Relaxed structures from a DFT study of the aqueous cleavage of the Si-Si bond of SiH(SiH3)2-SiH3 (a cluster model of silicon) by water; 6 further explicit waters

They can include metastable forms and fragments. Learned potentials proposed many of the starting structures.

The reactants' complex (24 H, 7 O and 4 Si atoms, singlet), relaxed in B3LYP-D4 in a continuum of water:
35
pbc="F F F"
Si 1.806 -2.556 -0.478
Si 1.531 -0.275 -0.01
Si 2.495 0.993 -1.731
Si 2.616 0.216 2.011
O -0.55 2.688 2.176
O -2.144 -2.319 -0.905
O -1.004 -0.934 -2.952
O -2.715 -0.578 1.073
O -1.057 0.163 3.143
O -2.276 1.996 0.096
O -1.136 1.716 -2.341
H 1.089 -3.394 0.52
H 1.288 -2.894 -1.831
H 3.251 -2.906 -0.431
H 0.085 0.04 0.105
H 3.966 0.765 -1.739
H 2.25 2.445 -1.532
H 1.958 0.595 -3.059
H 2.041 -0.578 3.131
H 2.49 1.659 2.35
H 4.061 -0.115 1.895
H 0.381 2.798 1.932
H -0.611 1.784 2.571
H -1.592 -3.083 -0.68
H -1.672 -1.853 -1.644
H -1.026 0.035 -2.737
H -0.072 -1.137 -3.12
H -2.488 -1.249 0.375
H -3.618 -0.79 1.356
H -1.607 -0.202 2.409
H -0.343 -0.478 3.274
H -1.635 2.328 0.767
H -2.494 1.088 0.41
H -1.714 2.192 -2.956
H -1.553 1.838 -1.446

The products' complex (24 H, 7 O and 4 Si atoms, singlet), relaxed in B3LYP-D4 in a continuum of water:
35
pbc="F F F"
Si 3.227 -1.928 0.819
Si 2.254 0.173 0.385
Si 2.087 1.408 2.385
Si 0.703 -2.062 -2.733
O -1.065 -1.306 0.96
O 0.765 0.007 -0.339
O -1.894 0.707 2.641
O -0.792 1.969 -1.294
O -3.027 -1.726 -0.918
O -3.002 0.655 -2.261
O -1.447 2.985 1.174
H 3.534 -2.669 -0.433
H 2.304 -2.756 1.639
H 4.493 -1.746 1.58
H 3.101 0.925 -0.578
H 3.431 1.575 3.002
H 1.513 2.76 2.14
H 1.21 0.705 3.36
H 1.993 -1.335 -2.788
H 0.674 -3.054 -3.841
H -0.428 -1.123 -2.912
H 0.061 -0.526 0.157
H -2.222 1.169 -1.935
H 0.578 -2.79 -1.45
H -1.414 -0.617 1.578
H -1.719 1.542 2.137
H -1.264 0.726 3.378
H -0.145 1.267 -1.018
H -0.321 2.535 -1.923
H -2.746 -2.407 -1.549
H -1.791 -1.481 0.312
H -3.032 -0.882 -1.436
H -3.774 1.194 -2.031
H -0.654 3.42 1.523
H -1.192 2.687 0.267

An intermediate (24 H, 7 O and 4 Si atoms, singlet), relaxed in B3LYP-D4 in a continuum of water:
35
pbc="F F F"
Si 3.433 0.857 0.536
Si 1.452 -0.576 -0.128
Si 2.62 -2.449 0.653
Si 1.837 0.045 -2.353
O -1.558 -1.822 1.77
O -0.189 -1.476 -0.455
O -1.141 2.327 1.703
O -1.873 0.134 -1.717
O -2.799 0.389 1.96
O -4.107 0.452 -0.249
O -0.999 2.619 -0.977
H 4.814 0.604 -0.01
H 3.66 0.873 2.026
H 3.215 2.316 0.228
H 0.668 0.291 0.8
H 2.879 -2.335 2.119
H 1.952 -3.77 0.449
H 3.952 -2.533 -0.01
H 3.257 -0.223 -2.723
H 0.988 -0.628 -3.382
H 1.621 1.511 -2.528
H -1.011 -1.744 0.926
H -3.36 0.28 -0.883
H -0.1 -2.289 -0.978
H -0.918 -1.97 2.484
H -0.268 2.028 2.002
H -1.041 2.461 0.72
H -1.253 -0.52 -1.272
H -1.885 -0.099 -2.657
H -2.121 1.16 1.878
H -3.374 0.411 1.107
H -2.271 -0.504 1.927
H -4.716 -0.296 -0.35
H -0.092 2.741 -1.295
H -1.275 1.733 -1.322

An intermediate (24 H, 7 O and 4 Si atoms, singlet), relaxed in B3LYP-D4 in a continuum of water:
35
pbc="F F F"
Si 2.27 0.011 3.483
Si 0.064 0.286 2.724
Si -0.714 2.451 3.221
Si -1.483 2.124 -0.668
O 0.063 -1.252 -3.572
O 1.407 0.881 -2.583
O 1.988 -0.496 -0.526
O 1.172 -2.777 -1.403
O -1.122 -2.31 -0.108
O -2.41 -1.045 -2.267
O 0.021 -0.004 1.074
H 2.79 -1.342 3.145
H 3.163 1.023 2.857
H 2.326 0.182 4.96
H -0.809 -0.703 3.419
H -2.165 2.623 2.949
H -0.493 2.688 4.676
H 0.043 3.484 2.468
H -2.625 1.621 -1.548
H -0.625 2.709 -1.787
H -2.128 3.408 -0.188
H -0.842 -1.18 -3.193
H 0.505 -1.91 -2.998
H 0.873 0.174 -3.04
H 0.76 1.565 -2.33
H 1.786 -1.442 -0.856
H 1.795 0.124 -1.34
H 0.307 -2.77 -0.902
H 1.614 -3.615 -1.2
H -0.78 -1.535 0.389
H -1.655 -1.912 -0.832
H -3.231 -1.374 -2.667
H -2.598 -0.12 -2.016
H -0.525 0.726 0.501
H 1.257 -0.292 0.157
